Si(111), with one H on each top Si atom, etch step (*Si)3SiBr + Br(g) → (*Si)2SiBr2 + *Si• (Br• breaking the Si-Si back bond), 1.15 nm² cell; HSE06-D3(BJ)//r²SCAN+rVV10 (remark: this method missed its lab check on barriers; a barrierless path may exist; its electronic state is in doubt; semilocal DFT tends to lower or remove radicals' barriers; the etchant has already bound at the start; the saddle may be that of another motion; without the halogen atom's spin-orbit coupling); transition-state energy (relative to the separated reactants) -0.24 eV
C [Fd-3m], Cl on C's site, charge +1; r²SCAN; on-site force constant of Cl (softest direction) 34.4 eV/Å²; on-site force constant of Cl (intermediate direction) 34.4 eV/Å²; on-site force constant of Cl (stiffest direction) 35.8 eV/Å²
monoclinic hafnium oxide [P21/c, no. 14], rhodium on the hafnium site, net spin moment: 1 μB for charge -2, 0 μB for charge -3, metastable defect configuration for charge -2; HSE06 (remark: such energies were too low in their lab check); vertical emission energy if radiative (electron capture at charge -2) 0.62 eV; vertical photoionization energy (electron release from charge -3) 2.50 eV
elementary step AlH(CH3)2I* → AlH(CH3)I* + CH3* on Al3Sc(111) with mixed Al/Sc termination; harmonic transition-state theory on r²SCAN+rVV10//rev-vdW-DF2 (remark: the same calculation in rev-vdW-DF2 missed its lab check on barriers; only an estimate, as no saddle converged; further bonds break past the saddle); log10 of the forward rate constant in s⁻¹ (200 °C) 3.6; log10 of the forward rate constant in s⁻¹ (300 °C) 5.2; log10 of the forward rate constant in s⁻¹ (400 °C) 6.4; log10 of the backward rate constant in s⁻¹ (300 °C, per site at unit coverages) 4.3